Calculated properties

| formula | theory | ΔH of reaction at 298 K [kJ mol⁻¹] |
|---|---|---|
| gas-phase proton-transfer reaction BCl(OH)<sub>2</sub> + H<sub>2</sub>O → B(OH)<sub>3</sub> + HCl | PW6B95-D3(BJ)//ωB97X-D3(BJ) | -42.9 |